Simulation summary

crystal; theory; remark; result
MnSi/Si(001) contact, with Sc segregation; r2SCAN with HSE06 band edges; this method failed its lab check; "electron barrier 0.39 eV; hole barrier 0.73 eV"
a-Be₀.₉La₀.₁O₁.₀₅/GaN insulator-semiconductor interface; r2SCAN with hybrid band edges; "a learned potential made the glass; this method failed a lab check: barrier for electrons"; electron barrier 2.615 eV
YSb/GaN(0001) contact; r2SCAN with HSE06 band edges; this method failed its lab check; "electron barrier 0.52 eV; hole barrier 2.63 eV"
a-GeO₁.₇₁N₀.₁₉/GaN insulator-semiconductor interface; r2SCAN with hybrid band edges; "a learned potential made the glass; this method failed a lab check: barrier for electrons"; electron barrier 0.736 eV
TaNi₂/AlN(101̄0) contact; r2SCAN with HSE06 band edges; this method failed its lab check; "electron barrier 2.99 eV; hole barrier 2.62 eV"
Ru(0001)/single-layer InSe junction; r2SCAN+rVV10 with HSE06 band edges; this method failed a lab check: a barrier's change between two contacts, against spectra; "electron barrier 0.408 eV; hole barrier 2.004 eV"
MgRh on diamond(001); r2SCAN with HSE06 band edges; this method failed its lab check; "electron barrier 4.45 eV; hole barrier 0.85 eV"
Fm-3m TbTe(100) on P63/mmc MnTe(11-20); r2SCAN+rVV10 with HSE06 band edges; "this method failed a lab check: a barrier's change between two metals on one substrate; 4f levels left out"; "electron barrier 0.20 eV; hole barrier 0.86 eV"
La/SiGe(110) contact; r2SCAN with HSE06 band edges; -; "electron barrier 0.75 eV; hole barrier 0.28 eV"
cubic YIr₂(100)/cubic RbI(100) interface; r2SCAN+rVV10 with HSE06 band edges; this method failed a lab check: a barrier's change between two metals on one substrate; "electron barrier 1.22 eV; hole barrier 3.38 eV"
cubic YH₂(111)/cubic ZrO₂(111) interface; r2SCAN+rVV10 with HSE06 band edges; this method failed a lab check: a barrier's change between two metals on one substrate; "electron barrier 0.68 eV; hole barrier 4.32 eV"
trigonal Ti₂O(101̄0)/cubic MgTe₂(100) interface; r2SCAN+rVV10 with HSE06 band edges; this method failed a lab check: a barrier's change between two metals on one substrate; "electron barrier 0.18 eV; hole barrier 1.57 eV"
P63/mmc Ti2GaC(0001) on P63mc AlN(0001)A; r2SCAN+rVV10 with HSE06 band edges; this method failed a lab check: a barrier's change between two metals on one substrate; "electron barrier 2.91 eV; hole barrier 2.74 eV"
hexagonal Ti₂GaC(101̄0)/trigonal Te(101̄0) interface; r2SCAN+rVV10 with HSE06 band edges; this method failed a lab check: a barrier's change between two metals on one substrate; "electron barrier 0.19 eV; hole barrier 0.22 eV"
Sr/F-terminated diamond(110) contact; r2SCAN with HSE06 band edges; this method failed its lab check; "electron barrier 1.28 eV; hole barrier 4.02 eV"
Zn(0001) in contact with Ti-terminated CaTiO₃(010); r2SCAN+rVV10 with HSE06 band edges; -; electron barrier 0.34 eV